Simulation summary

Crystal; Space group; Method; Result
tetragonal Pd3CdCa8; P422; PBEsol; "elastic constant C33 60.33 GPa; elastic constant C44 12.93 GPa; Poisson's ratio (Voigt–Reuss–Hill average) 0.307; polycrystalline longitudinal elastic wave velocity v_l 4.000 km/s; shear sound speed (polycrystalline) 2.111 km/s; Debye temperature from elastic constants 232.2 K"
trigonal TlSiO3; P-31m; PBEsol; "elastic constant C33 137.5 GPa; elastic constant C44 27.05 GPa; Poisson's ratio (Voigt–Reuss–Hill average) 0.332; polycrystalline longitudinal elastic wave velocity v_l 4.787 km/s; shear sound speed (polycrystalline) 2.399 km/s; Debye temperature from elastic constants 327.5 K"
rhombohedral HfSc2N2; R-3m; rVV10; "elastic constant C33 265.8 GPa; elastic constant C44 13.19 GPa; Poisson's ratio (Voigt–Reuss–Hill average) 0.343"
trigonal TiCsO6I; P312; PBEsol; "elastic constant C33 52.02 GPa; elastic constant C44 12.43 GPa; Poisson's ratio (Voigt–Reuss–Hill average) 0.320; polycrystalline longitudinal elastic wave velocity v_l 4.343 km/s; shear sound speed (polycrystalline) 2.236 km/s; Debye temperature from elastic constants 288.0 K"
tetragonal SnPb3SeTe3; P4/mmm; GAM; "elastic constant C33 74.64 GPa; elastic constant C44 13.12 GPa; Poisson's ratio (Voigt–Reuss–Hill average) 0.239; polycrystalline longitudinal elastic wave velocity v_l 2.922 km/s; shear sound speed (polycrystalline) 1.711 km/s; Debye temperature from elastic constants 170.1 K"
CsCaLaCl6; P312; PBEsol; "elastic constant C33 9.97 GPa; elastic constant C44 5.20 GPa; Poisson's ratio (Voigt–Reuss–Hill average) 0.333; polycrystalline longitudinal elastic wave velocity v_l 2.585 km/s; shear sound speed (polycrystalline) 1.292 km/s; Debye temperature from elastic constants 129.4 K"
tetragonal ScLaP2; P4/mmm; PBEsol; "elastic constant C33 194.4 GPa; elastic constant C44 37.66 GPa; polarization-averaged intraband plasma energy 1.712 eV; ab-plane unscreened plasma frequency 1.547 eV; bare c-axis plasma frequency ω_p,c 2.003 eV; direction-averaged ρλ 78.09 10⁻¹⁶ Ω m²"
trigonal ZnCd3STe3; P3m1; PBEsol; "elastic constant C33 83.03 GPa; elastic constant C44 13.39 GPa; Poisson's ratio (Voigt–Reuss–Hill average) 0.344; polycrystalline longitudinal elastic wave velocity v_l 3.464 km/s; shear sound speed (polycrystalline) 1.690 km/s; Debye temperature from elastic constants 181.8 K"
tetragonal AuIrTi4; P4/mmm; PBEsol; "elastic constant C33 187.0 GPa; elastic constant C44 107.2 GPa; Poisson's ratio (Voigt–Reuss–Hill average) 0.309; polycrystalline longitudinal elastic wave velocity v_l 5.107 km/s; shear sound speed (polycrystalline) 2.683 km/s; Debye temperature from elastic constants 356.2 K"
MgHf2B6; P6/mmm; PBEsol; "elastic constant C33 432.3 GPa; elastic constant C44 200.1 GPa; Poisson's ratio (Voigt–Reuss–Hill average) 0.140; polycrystalline longitudinal elastic wave velocity v_l 7.698 km/s; shear sound speed (polycrystalline) 4.980 km/s; Debye temperature from elastic constants 764.4 K"
rhombohedral Al3PtTa2; R-3m; PBEsol; "elastic constant C33 399.1 GPa; elastic constant C44 123.7 GPa; polarization-averaged intraband plasma energy 3.906 eV; ab-plane unscreened plasma frequency 3.768 eV; bare c-axis plasma frequency ω_p,c 4.169 eV; direction-averaged ρλ 15.77 10⁻¹⁶ Ω m²"
hexagonal PdBaP; P63/mmc; PBEsol; "elastic constant C33 108.4 GPa; elastic constant C44 29.17 GPa; polarization-averaged intraband plasma energy 4.501 eV; ab-plane unscreened plasma frequency 5.420 eV; bare c-axis plasma frequency ω_p,c 1.426 eV; direction-averaged ρλ 15.63 10⁻¹⁶ Ω m²"
SrMn2Cl6; P-31m; HSE06; "elastic constant C33 41.89 GPa; elastic constant C44 17.03 GPa; largest local magnetic moment (spin contribution) 4.631 Bohr magnetons; Poisson's ratio (Voigt–Reuss–Hill average) 0.325; polycrystalline longitudinal elastic wave velocity v_l 4.281 km/s; shear sound speed (polycrystalline) 2.178 km/s"
AlB3As4; R3m; PBEsol; "elastic constant C33 268.0 GPa; elastic constant C44 56.44 GPa; Poisson's ratio (Voigt–Reuss–Hill average) 0.232; Vickers hardness predicted by an empirical model 10.70 GPa; polycrystalline longitudinal elastic wave velocity v_l 6.542 km/s; shear sound speed (polycrystalline) 3.865 km/s"
tetragonal CdKCl2Br; P4/mmm; LDA; "elastic constant C33 67.78 GPa; elastic constant C44 8.94 GPa; Poisson's ratio (Voigt–Reuss–Hill average) 0.327; polycrystalline longitudinal elastic wave velocity v_l 3.968 km/s; shear sound speed (polycrystalline) 2.011 km/s; Debye temperature from elastic constants 220.7 K"
hexagonal ordered NbSe0.75S0.25; P-6m2; PBEsol; "elastic constant C33 305.9 GPa; elastic constant C44 122.8 GPa; highest Gamma-point phonon wavenumber of the calculated cell 377.0 cm⁻¹; ΔE_mix vs. P-6m2 NbS and P-6m2 NbSe -17.39 meV per atom; Poisson's ratio (Voigt–Reuss–Hill average) 0.264; polycrystalline longitudinal elastic wave velocity v_l 5.981 km/s"
tetragonal Rh2SrB2N; I4/mmm; HSEsol; "elastic constant C33 373.1 GPa; elastic constant C44 79.52 GPa; Poisson's ratio (Voigt–Reuss–Hill average) 0.331; polycrystalline longitudinal elastic wave velocity v_l 6.365 km/s; shear sound speed (polycrystalline) 3.196 km/s; Debye temperature from elastic constants 464.2 K"
tetragonal PdPtTi4; P4/mmm; PBEsol; "elastic constant C33 214.3 GPa; elastic constant C44 98.35 GPa; Poisson's ratio (Voigt–Reuss–Hill average) 0.302; polycrystalline longitudinal elastic wave velocity v_l 5.509 km/s; shear sound speed (polycrystalline) 2.934 km/s; Debye temperature from elastic constants 391.1 K"
tetragonal Ir3Nb2Mg; P4/mmm; HSE06; "elastic constant C33 304.7 GPa; elastic constant C44 114.4 GPa; Poisson's ratio (Voigt–Reuss–Hill average) 0.370; polycrystalline longitudinal elastic wave velocity v_l 4.577 km/s; shear sound speed (polycrystalline) 2.077 km/s; Debye temperature from elastic constants 279.9 K"
rhombohedral PtAg2F6; R-3; PBEsol; "elastic constant C33 19.26 GPa; elastic constant C44 6.29 GPa; Poisson's ratio (Voigt–Reuss–Hill average) 0.379; polycrystalline longitudinal elastic wave velocity v_l 2.110 km/s"
LaMo2Sn2C; P4/mmm; HSE06; "elastic constant C33 220.9 GPa; elastic constant C44 77.99 GPa; Poisson's ratio (Voigt–Reuss–Hill average) 0.254; polycrystalline longitudinal elastic wave velocity v_l 5.621 km/s; shear sound speed (polycrystalline) 3.226 km/s; Debye temperature from elastic constants 398.9 K"
trigonal TiLuSbO6; P312; vdW-DF2; "elastic constant C33 175.4 GPa; elastic constant C44 82.93 GPa; Poisson's ratio (Voigt–Reuss–Hill average) 0.280; polycrystalline longitudinal elastic wave velocity v_l 6.217 km/s; shear sound speed (polycrystalline) 3.436 km/s; Debye temperature from elastic constants 484.4 K"
RuZr; R-3m; r2SCAN; "elastic constant C33 285.0 GPa; elastic constant C44 109.8 GPa; highest Gamma-point phonon wavenumber of the calculated cell 212.6 cm⁻¹; Poisson's ratio (Voigt–Reuss–Hill average) 0.299; polycrystalline longitudinal elastic wave velocity v_l 5.829 km/s; shear sound speed (polycrystalline) 3.121 km/s"
rhombohedral CrTiC2; R3m; PBEsol; "elastic constant C33 657.0 GPa; elastic constant C44 230.0 GPa; Poisson's ratio (Voigt–Reuss–Hill average) 0.222; polycrystalline longitudinal elastic wave velocity v_l 10.16 km/s; shear sound speed (polycrystalline) 6.072 km/s; Debye temperature from elastic constants 960.8 K"